WMoO₄ (space group #187); PBE+D3(BJ); volume: 11.5 Å³ per atom
Ti5Ge3 (space group P63/mcm), -3% biaxial strain in the (11-20) plane, other dimensions held; DFT-PBEsol; density of states within about 0.4 eV of the Fermi level: 0.664 states/eV per atom; mean in-plane stress, positive in tension: -11.57 GPa